Computed values

At the rev-vdW-DF2 level, the surface step CH3C(CH)CHC(CH2)CH2* + O* → CH3C(C)CHC(CH2)CH2* + OH* on the (10-15) face of ruthenium shows a TS C···H distance (bond cleavage) of 1.26 Å, a H-O bond length in the transition state (forming bond) of 1.35 Å, an imaginary frequency of the transition state (magnitude, rigid slab) of 1118 1/cm, a net adsorbate charge at the transition state from Bader analysis of -1.55 e and a ZPVE correction to the forward barrier height of -0.18 eV.